formula & space group & system & experimental value & theory & remark & conduction-band effective mass [mₑ] \\
\hline
CuPt-ordered In0.5Al0.5P & R3m, rhombohedral & - & - & DFT-LDA & - & 0.32 \\
TiSi2C3 & I-4m2, tetragonal & +2% biaxial strain in the (001) plane & - & GGA-PBEsol & - & 0.30 \\
normal spinel MgAl2O4 & - & -4.5% biaxial strain in the (001) plane, other dimensions held & - & DFT-LDA & - & 0.41 \\
MgPb2S2Se & I4/mmm, tetragonal & - & - & GGA-PBE & - & 0.25 \\
3C-SiC & F-43m, cubic & -1.2% uniaxial strain along [110] & unstrained SiC (3C, F-43m): electron mass = 0.32 m_e (conductivity) & GGA-PBEsol & - & 0.29 \\
LiInO2 & I41/amd & +1% biaxial strain in the (001) plane & - & PBE+D3 & - & 0.29 \\
NaNCO & R3m, rhombohedral & +0.5% biaxial strain in the (0001) plane & - & GGA-PBEsol & - & 0.65 \\
InBN2 & P-4m2, tetragonal & - & - & GGA-PBEsol & - & 0.16 \\
rutile MgF2 & - & -1% uniaxial strain along [001] & - & GGA-PBEsol & - & 0.52 \\
wurtzite CdS & - & - & electron mass = 0.21 m_e (wurtzite, 300 K) & DFT-LDA & - & 0.11 \\
SrMg2Sb2 & P-3m1 & - & - & rev-vdW-DF2 & - & 0.25 \\
ordered Ge0.25Si0.75 & P3m1, trigonal & -1% uniaxial strain along [0001] & - & GFN1-xTB (tight binding) & - & 0.30 \\
Ga2AlAs3 & I-4m2, tetragonal & +2.25% uniaxial strain along [100], other dimensions held & - & GGA-PBE & - & 0.05 \\
GaBP2 & P3m1, trigonal & - & - & GGA-PBEsol & doubtful: the gap is so narrow that the bands may be inverted & 0.32 \\
CaF2 & Fm-3m, cubic & +1% biaxial strain in the (111) plane & - & PBE+D3 & - & 0.55 \\
TlYS2 & R-3m, rhombohedral & on the lattice of KYS2 & - & GGA-PBE & - & 0.72 \\
Ga3P2Sb & I-4m2, tetragonal & - & - & WC & - & 0.07 \\
ordered NbFeSb0.25As0.75 & P-43m, cubic & - & - & revTPSS & - & 0.29 \\
B1 CsF & - & at 4 GPa & - & DFT-LDA & - & 0.83 \\
LiYSe2 & R-3m & - & - & DFT-LDA & - & 0.38 \\
antifluorite Na2Se & Fm-3m & - & - & TASK & - & 0.33 \\
wurtzite AlN & P63mc & -2% biaxial strain in the (0001) plane & - & GGA-PBEsol & - & 0.31 \\
zinc-blende GaP & F-43m & -1% biaxial strain in the (001) plane & GaP (F-43m): electron mass = 0.25 m_e (n-type, cyclotron mass, B along [100], pulsed-field cyclotron resonance) & GGA-PBE & - & 0.32 \\
calcite CaCO3 & R-3c, rhombohedral & - & - & GGA-PBE & doubtful & 2.09 \\
B1 SrO & - & +1.5% biaxial strain in the (001) plane & unstrained SrO (Fm-3m): electron mass = 0.77 m_e (polaron, Hall mobility) & GLLB-SC & - & 0.58 \\
InP & - & +1.5% biaxial strain in the (001) plane & unstrained InP (F-43m): electron mass = 0.078 m_e (298 K) & RPBE & doubtful: the gap is so narrow that the bands may be inverted & 0.03 \\
CsAu & Pm-3m & - & - & GGA-PBE & - & 0.23 \\
half-Heusler TiNiGe & - & - & - & DFT-LDA & - & 0.87 \\
SnGe4Si & I-4m2, tetragonal & - & - & LAK & - & 0.05 \\
ordered SrMo0.5W0.5O4 & I-4, tetragonal & - & - & GGA-PBE & doubtful & 3.32 \\
CsRb2Cl3 & P-3m1 & - & - & GGA-PBEsol & - & 0.35 \\
KCl & - & at 4 GPa & KCl (Fm-3m) at ambient pressure: electron mass = 0.922 m_e (polaron mass, low temperature, cyclotron resonance) & r2SCAN+D3(BJ) & - & 0.43 \\